the isolated-molecule (gas-phase) reaction Sn(N(CH3)2)4 + N2H4 → Sn(N(CH3)2)3(NH2NH) + HN(CH3)2 was studied in ωB97X-D3(BJ), where its Sn-N distance (new bond in the first product) equals 2.02 Å, its Sn-N Mayer bond order (new bond in the first product) equals 0.96, its Hirshfeld charge on the Sn in the first product equals 0.66 e, its H-N distance (new bond in the second product) equals 1.01 Å and its H-N Mayer bond order (new bond in the second product) equals 0.98.

the gas-phase ligand exchange Sn(CH3)4 + Si(CH3)3(N(CH3)2) → Sn(N(CH3)2)(CH3)3 + Si(CH3)4 was studied in ωB97X-D3(BJ), where its Sn-N distance (new bond in the first product) equals 2.03 Å, its Sn-N Mayer bond order (new bond in the first product) equals 0.82, its Hirshfeld charge on the Sn in the first product equals 0.56 e, its Si-C distance (new bond in the second product) equals 1.88 Å, its Si-C Mayer bond order (new bond in the second product) equals 1.12 and its Hirshfeld charge on the Si in the second product equals 0.39 e.

the post-reaction complex of the gas-phase silylation Sn(N(CH3)2)4 + SiH4 → Sn(N(CH3)2)3(SiH3) + HN(CH3)2 (singlet) was studied in ωB97X-D3(BJ), where its Sn-N distance (bond that the reaction breaks) equals 3.14 Å, its Sn-N Mayer bond order (bond that the reaction breaks) equals 0.06, its H-Si distance (bond that the reaction breaks) equals 3.49 Å, its H-Si Mayer bond order (bond that the reaction breaks) equals 0.00, its Sn-Si distance (bond that the reaction forms) equals 2.52 Å and its Sn-Si Mayer bond order (bond that the reaction forms) equals 0.93.